DFT results

* KScO2 [R-3m, No. 166]: r²SCAN+rVV10 shear modulus 72 GPa, Young's modulus (Y) 178 GPa
* TaMoTe4 [Pmn21]: r²SCAN+D4 shear modulus 22 GPa, Young's modulus (Y) 57 GPa
* LiMgMnIn12Ga2As16 [Fmm2, No. 42]: r²SCAN+rVV10 shear modulus 27 GPa, Young's modulus (Y) 70 GPa
* Na2NbO2(AsO4) [C2/c]: r2SCAN shear modulus 31 GPa, Young's modulus (Y) 79 GPa
* Rb2MoO4 [Fd-3m, No. 227]: r²SCAN+rVV10 shear modulus 21 GPa, Young's modulus (Y) 54 GPa
* Hf3Ti3Ru8Sn2 [Pm-3m, No. 221]: r²SCAN+rVV10 shear modulus 117 GPa, Young's modulus (Y) 300 GPa
* Hf3Ga2B4 [P-6m2, No. 187]: r2SCAN shear modulus 86 GPa, Young's modulus (Y) 219 GPa
* RbAgZrSeS2 [Cmcm, No. 63]: r2SCAN shear modulus 20 GPa, Young's modulus (Y) 50 GPa